First-principles data

Crystal  Space group  Method  Result  measured
Na7LiO4  R3m  DFT-r2SCAN  crystal density 2.40 g/cc; cohesive energy 3.11 eV atom⁻¹  -
KVBr₆  No. 205  r2SCAN+rVV10  crystal density 3.82 g/cc; energy relative to competing phases 92 meV atom⁻¹; cohesive energy 2.85 eV atom⁻¹  -
fcc lutetium trihydride  -  DFT-r2SCAN  crystal density 9.55 g/cc; energy relative to competing phases 116 meV atom⁻¹; cohesive energy 3.40 eV atom⁻¹; DOS at the Fermi level 0.07 per eV per atom  LuH3 (hexagonal, P-3c1): density = 8.36 g/cm³
AgSb2Se3Cl  P21/m  r2SCAN+rVV10  crystal density 5.81 g/cc; energy relative to competing phases 29 meV atom⁻¹; cohesive energy 2.98 eV atom⁻¹  -
Hf₂NiRh₄Pt  No. 123  DFT-r2SCAN  crystal density 14.33 g/cc; energy relative to competing phases 3 meV atom⁻¹; cohesive energy 6.42 eV atom⁻¹; DOS at the Fermi level 0.64 per eV per atom  -
V2O5  P4/nmm  r2SCAN+rVV10  crystal density 3.44 g/cc; cohesive energy 5.95 eV atom⁻¹  V2O5 (Pmmn): density = 3.357 g/cm³; V2O5 (orthorhombic, Pmmn): cohesive energy = 3802 kJ/mol (atomization energy at 0 K)
TlHgBr₃  No. 62  r2SCAN+rVV10  crystal density 7.00 g/cc; energy relative to competing phases -6 meV atom⁻¹; cohesive energy 2.23 eV atom⁻¹  -
LiZrIrPt  No. 216  DFT-r2SCAN  crystal density 12.82 g/cc; energy relative to competing phases 46 meV atom⁻¹; cohesive energy 5.82 eV atom⁻¹; DOS at the Fermi level 0.24 per eV per atom  -
Zr₃Os  No. 225  DFT-PBE  crystal density 9.88 g/cc; energy relative to competing phases 132 meV atom⁻¹; cohesive energy 6.90 eV atom⁻¹; DOS at the Fermi level 1.38 per eV per atom  -
TlSnTeBr  No. 160  r2SCAN+rVV10  crystal density 6.42 g/cc; energy relative to competing phases 48 meV atom⁻¹; cohesive energy 3.00 eV atom⁻¹  -
vanadium monosulfide (VS)  No. 194  DFT-r2SCAN  crystal density 4.40 g/cc; energy relative to competing phases -101 meV atom⁻¹; cohesive energy 5.13 eV atom⁻¹  density = 4.89 g/cm³ (hexagonal, theoretical density)
KCdPS4  I-4  r2SCAN+rVV10  crystal density 3.04 g/cc; energy relative to competing phases 0 meV atom⁻¹; cohesive energy 3.38 eV atom⁻¹  -
LiNiN  No. 123  r2SCAN+rVV10  crystal density 4.12 g/cc; energy relative to competing phases 150 meV atom⁻¹; cohesive energy 3.93 eV atom⁻¹; DOS at the Fermi level 0.33 per eV per atom  -
Li₂NiIn  No. 216  DFT-PBE  crystal density 5.18 g/cc; energy relative to competing phases 15 meV atom⁻¹; cohesive energy 2.78 eV atom⁻¹; DOS at the Fermi level 0.48 per eV per atom  -
Cd₃Te₃O₈Cl₂  No. 18  r2SCAN+D4  crystal density 5.89 g/cc; energy relative to competing phases 41 meV atom⁻¹  -
Bi₄SnS₇  No. 164  r2SCAN+rVV10  crystal density 6.31 g/cc; energy relative to competing phases 42 meV atom⁻¹; cohesive energy 3.36 eV atom⁻¹  -